Computed values

Compound & System & Method & Remark & E$_{ads}$ before reaction (negative = bound) [eV] & ΔE$_{rxn}$ from the separated reactants to the separated products [eV] & Reaction energy ΔE, separated reactants → separated products, at the most favorable site found [eV] & Reaction energy excluding product desorption (separated reactants to adsorbed products) [eV] & Energy cost of desorbing the gaseous product from the surface [eV] \\
\hline
SiO$_2$(101) surface (α-cristobalite) bearing 4.9 OH/nm² as single silanols & reaction O-H* + V(NMe2)4 → O-V(NMe2)3* + HNMe2 (first ligand exchange), in-plane supercell area 1.63 nm² & HSE06-D3(BJ)//r2SCAN+rVV10 & not checked against measurements & -0.99 & -1.15 & -1.40 & -1.21 & 0.06 \\